Computed values

With r2SCAN, we obtain for Mn<sub>3</sub>Ru<sub>3</sub>ZnP<sub>4</sub> [No. 187] a ΔE<sub>f</sub> of -0.5 eV atom⁻¹.
Calculations on Nb<sub>3</sub>Ir<sub>5</sub> [No. 65] with r2SCAN yield a number of 4d electrons per niobium atom in filled states of 4.1, a Nb 4d-band center vs. E<sub>F</sub> (occupied states) of -3.21 eV, a number of 5d electrons per iridium atom in filled states of 7.9 and an Ir 5d-band center vs. E<sub>F</sub> (occupied states) of -3.50 eV.
Calculations on Y<sub>3</sub>RuAl<sub>3</sub> [No. 12] with r2SCAN yield an optical reflectivity R at 450 nm of 49 %, an optical reflectivity R at 550 nm of 51 %, an optical reflectivity R at 633 nm of 52 % and an optical reflectivity R at 650 nm of 53 %.
Calculations on BaZnSbF<sub>7</sub> [No. 14] with r2SCAN shifted to the HSE06 gap yield a direct optical absorption onset E<sub>onset</sub> at 1 μm⁻¹ of 5.96 eV, a computed excess of the optical onset over the energy gap of 0.06 eV, a direct optical absorption onset E<sub>onset</sub> at 10 μm⁻¹ of 6.00 eV, an absorption coefficient at 589 nm from direct transitions of 0.00 per μm and a photovoltaic efficiency limit of a 0.5 μm film from direct optical transitions of 0.0 %.